Simulation summary

Task: estimate the r2SCAN+D3(BJ)-ATM result for NaLi5H4At2 (C222) (remark: without LO-TO splitting).
Answer: highest Γ-point phonon frequency 896 cm⁻¹

Task: estimate the r2SCAN result for HfZrNiSi3 (Amm2) (remark: without LO-TO splitting).
Answer: highest Γ-point phonon frequency 390 cm⁻¹

Task: estimate the r2SCAN+D3(BJ) result for CaAl2Se4 (I-4) (remark: without LO-TO splitting).
Answer: highest Γ-point phonon frequency 394 cm⁻¹

Q: What does PET-OMAD-S (machine-learned potential) give for Cs2LiAlCl6 (Fm-3m) (remark: without LO-TO splitting)?
A: The highest Γ-point phonon frequency is 335 cm⁻¹.

Q: What does HSE06 give for HfInSe (P4/nmm) (remark: without LO-TO splitting)?
A: The highest Γ-point phonon frequency is 226 cm⁻¹.

Task: estimate the PBEsol result for CdCuZn2 (P4/mmm) (remark: without LO-TO splitting).
Answer: highest Γ-point phonon frequency 187 cm⁻¹

Q: What does r2SCAN give for SrZnCdF6 (P312) (+2% biaxial strain in the (0001) plane) (remark: without LO-TO splitting)?
A: The highest Γ-point phonon frequency is 423 cm⁻¹.

Q: What does PBEsol give for CsY2TlS4 (P-6m2) (on the lattice of CsY2TlSe4) (remark: without LO-TO splitting)?
A: The highest Γ-point phonon frequency is 276 cm⁻¹.

Q: What does SevenNet-l3i5 (machine-learned potential) give for BaLaZn2Si2 (P-3m1) (-2% biaxial strain in the (0001) plane) (remark: without LO-TO splitting)?
A: The highest Γ-point phonon frequency is 278 cm⁻¹.

Q: What does LDA give for ordered Cd0.8Zn0.2S (I-4m2) (remark: without LO-TO splitting)?
A: The highest Γ-point phonon frequency is 321 cm⁻¹.

Q: What does GAM give for ZrNi2Si2 (I4/mmm) (remark: without LO-TO splitting)?
A: The highest Γ-point phonon frequency is 572 cm⁻¹.

Q: What does PET-MAD-S 1.6+D3(BJ) (machine-learned potential) give for high-temperature hexagonal barium aluminum oxide (+1.5% uniaxial strain along [1-100], other dimensions held) (remark: without LO-TO splitting)?
A: The highest Γ-point phonon frequency is 966 cm⁻¹.